rev-vdW-DF2//r²SCAN+rVV10 gives the reaction TaCl5 → TaCl4* + Cl* at a full inhibitor layer of aniline (bound by aniline → C6H6N* + ½ H2; 2.0 per nm²), less one molecule per cell, on bare W(110) surface (simulation cell cross-section 1.48 nm²) (remark: not checked against measurements; the inhibitors move aside, over an unknown barrier) a saddle-point energy relative to the isolated reactants of -4.37 eV, an Ea from the adsorbed state of 0.04 eV and a ΔE, separated reactants → adsorbed products of -4.38 eV.

HSE06-D3(BJ)//r²SCAN+rVV10 gives the reaction [C5H7O2]* + Ru(chd)(CO)3 → [C5H7O2]Ru(chd)(CO)2* + CO (Ru(chd)(CO)3 = tricarbonyl(1,3-cyclohexadiene)ruthenium) at a full inhibitor layer of acetylacetone (enol) (bound by Hacac + NH2* → C5H7O2* + NH3; 3.4 per nm²), less one molecule per cell, on NH₂/NH-terminated amorphous Si₃N₄ (4.3 NH₂/nm², 4.3 NH/nm²) (simulation cell cross-section 1.16 nm²) (remark: not checked against measurements; a lower path may exist; from a constrained structure, not a true saddle; its edge-sharing tetrahedra may be unusually reactive; one patch of a glass that a learned potential made; the slab has a lower form) a saddle-point energy relative to the isolated reactants of 1.24 eV and an Ea from the adsorbed state of 2.01 eV.

ωB97M-V//r²SCAN+rVV10 predicts that the reaction O-H* + B2H6 → O-B2H5* + H2 on amorphous Al₂O₃ surface bearing 7.2 OH groups per nm² (simulation cell cross-section 1.11 nm²) (remark: r2SCAN+rVV10 missed its lab check on barriers; a higher saddle may lie on the way; one patch of a glass that a learned potential made; other bonds change too; the slab has a lower form) has a saddle-point energy relative to the isolated reactants of 0.38 eV.

r²SCAN on r²SCAN+rVV10 geometries predicts that the reaction B-N + H2O → B-OH + H-N of one molecule with one B-N bond in amorphous SiBCN with 8% H (modelled as Si28B24N54C8H10) (at one 1.44 Å bond picked for a low product, with the attacked B bonded to 2 N and 1 C, and the leaving N to 1 H and 2 B at angles of 104° and 114° to the bond) (remark: barely checked against measurements; the glass is a bond-switching model; this glass's gap and easiest reactions may be those of defects; probably about 0.2 eV too low, to judge by coupled cluster on molecules) has a transition state energy ETS (referenced to the free gas and pristine glass) of 1.39 eV and a transition-state energy above the molecule's lowest state beside the bond of 1.36 eV.

PBE0-D3(BJ) on r²SCAN+rVV10 geometries predicts that the reaction Si-O + HF → Si-F + H-O of one molecule with one Si-O bond in BPSG with an atomic ratio B:P:Si = 3:2:14 (modeled as Si₂₈B₆P₄O₇₅) (avg. over 3 typical bond sites) (remark: barely checked against measurements; the glass is a bond-switching model; probably about 0.2 eV too low, to judge by coupled cluster on molecules) has a transition state energy ETS (referenced to the free gas and pristine glass) of 1.07 eV and a transition-state energy above the molecule's lowest state beside the bond of 1.31 eV.

rev-vdW-DF2//r²SCAN+rVV10 gives the reaction [C5H4N]* + RuCp2 → C5H5* + [C5H4N]Ru(C5H5)* (RuCp2 = bis(cyclopentadienyl)ruthenium) at a full inhibitor layer of pyridine (bound by pyridine → C5H4N* + ½ H2; 4.7 per nm²) on bare Cu(111) surface (simulation cell cross-section 1.48 nm²) (remark: not checked against measurements; from a constrained structure, not a true saddle) a saddle-point energy relative to the isolated reactants of 5.94 eV and an Ea from the adsorbed state of 6.46 eV.

r²SCAN+rVV10 gives the reaction Si-O + NH3 → Si-NH2 + H-O of one molecule with one Si-O bond in amorphous-phase MgSiO₃ (for cleavage of one typical 1.61 Å bond between the Si under attack (bound to 4 O) and the departing O (bound to 1 Si and 3 Mg, at 82°, 99° and 113° to that bond)) (remark: barely checked against measurements; a learned potential made the glass; other bonds change too; probably about 0.2 eV too low, to judge by coupled cluster on molecules; the search is unsure in glasses with a metal; the attacked bond doesn't fully break) a transition state energy ETS (referenced to the free gas and pristine glass) of 2.42 eV.

rev-vdW-DF2//r²SCAN+rVV10 predicts that the reaction Ru(EtCp)2 → C14H17Ru* + H* (by C-H scission; Ru(EtCp)2 = bis(ethylcyclopentadienyl)ruthenium) at a full inhibitor layer of butanethiol (bound by BuSH + OH* → C4H9S* + H2O; 5.7 per nm²), less one molecule per cell, on wz-CoO(0001) with 5.7 bridging OH nm⁻², as a model of the native oxide on cobalt (simulation cell cross-section 1.40 nm²) (remark: not checked against measurements; from a constrained structure, not a true saddle; this method nearly closes the oxide's gap) has a saddle-point energy relative to the isolated reactants of 2.82 eV, an Ea from the adsorbed state of 3.34 eV and a change in transition-state energy due to the inhibitor (inhibited − uninhibited, most favorable site on each) of 2.61 eV.